Simulation summary

Crystal	System	Functional	Remark	Segregation energy from its most stable form, off the lattice sites beside an empty Si site, in bulk TiSi2 (negative if bound) (most stable site) [eV]
substitutional C on a Si site at the C54 TiSi₂(001)/N-terminated TiN(111) coincidence interface	one solute atom per 1.38 nm², matched at 7:19 surface cells, rotated by 4.2°, TiN strained by -3.1% and -3.6%, with a the shortest axis and c the longest	RPBE	not checked against measurements; an idealized interface, with no sites tried inside the TiN; the solute relaxes over 1 Å off that site	-2.55